Crystal & Case & Method & Remark & Result \\
\hline
pristine tungsten (110) substrate & surface W atom (bonded to 10 W, and to Mo and Cl of the adsorbate; 0.1 Å above the adsorbate-free surface's top heavy atom; one of 4 alike) beside the adsorbed product of the step MoCl4* → MoCl3* + Cl* (earlier: MoCl5 dissociates at its bond to Cl), coverage 0.88 per nm² & r²SCAN on r²SCAN+rVV10 geometries & the product may have lower forms & ground-state Bader charge of W 0.15 e; final-state Bader charge of W, including the core-hole charge -0.44 e; spread of initial-state W 4f7/2 binding-energy shifts over like sites (maximum minus minimum) 0.13 eV \\
SiO2 on (001)-oriented Si0.5Ge0.5 strained to match the silicon lattice & Ge atom (bonded to 1 B at 2.07 Å, 2 Si at 2.43 to 2.44 Å and 1 Ge at 2.44 Å; bonded to the added B; 2.0 Å into the Si0.5Ge0.5 from the interface) at a Si dangling bond (backed by two Si and one Ge, a centre of the Pb family) with B in place of the Si (charge -1; spin moment 1 μB; 1.1 Å into the Si0.5Ge0.5 from the interface) in a stack & HSE06 hybrid DFT & one small model of the interface; the alloy is an ordered stand-in & net charge on Ge from ground-state IAO population analysis 0.04 e \\
anion dissociation (NbCl3⁻ → NbCl2 + Cl⁻, gas phase) & - & ωB97M-V//ωB97X-D3(BJ) & not checked against measurements & dissociation energy at 0 K 2.90 eV \\
the gas-phase reaction (CH3)2NNH2 → N(CH3)2 + NH2 & - & RPBE//PBE0-D3(BJ) & not checked against measurements & ΔH_298K of reaction 216.8 kJ mol⁻¹ \\
pristine NiSi(010) in the Pnma setting with b as the smallest lattice parameter & O atom (in OH; bonded to H, and to Si of the surface; donating an H bond to O) of reacted EtCOOH (split into C3H5O (on Ni and Si) and OH (on Si)), coverage 0.89 per nm² & r²SCAN on r²SCAN+rVV10 geometries & the thin slab distorts; the surface is metastable, as it has a lower form; other products may be lower & ground-state Bader charge of O -1.48 e; final-state Bader charge of O, including the core-hole charge -0.92 e; adsorbate's uptake of Bader electrons in response to core ionisation (overstates the charge transfer) 0.39 \\
the Σ13 (320)[001] symmetric tilt grain boundary in fluorite NiSi2 & - & LAK + Landauer transport & the same calculation in r2SCAN missed its lab check on pure metals' clean boundaries & areal resistance 3.92 fΩ m²; 1 − T̄ (T̄ = mean electron transmission probability) 67.1 %; Landauer–Büttiker conductance per unit area 0.1711 ×10¹⁵ S/m² \\
bcc Mo(110) / D023 Al3Zr(114) junction & listed from the bottom up, matched at 16:2 surface cells, strained by up to 1.9%, each crystal's close-packed rows turned from the last one's by 15° & PBEsol + Landauer transport & the same calculation in r2SCAN missed its lab check on sharp joins of pure metals; an idealized interface & areal resistance 2.01 fΩ m²; mean electron reflection probability for incidence from the lower Mo 77.2 %; mean electron reflection probability for incidence from the upper Al3Zr 30.7 %; Landauer–Büttiker conductance per unit area 0.2683 ×10¹⁵ S/m² \\
the B20 CoSi(001) / 7 atomic planes of N-terminated rock-salt TaN(111) / B20 CoSi(001) junction & listed from the bottom up, matched at 5:12:5 surface cells, strained by up to 2.7%, each crystal's close-packed rows turned from the last one's by 7° then 7° & PBEsol + Landauer transport & the same calculation in r2SCAN missed its lab check on sharp joins of pure metals; an idealized interface; a layer is distorted or partly rebuilt; may not be converged; sensitive to the cell, as the crystal has few channels; its magnetic state is unsure; a lower structure may exist & areal resistance 39.0 fΩ m²; 1 − T̄ (T̄ = mean electron transmission probability) 75.5 %; Landauer–Büttiker conductance per unit area 0.01933 ×10¹⁵ S/m² \\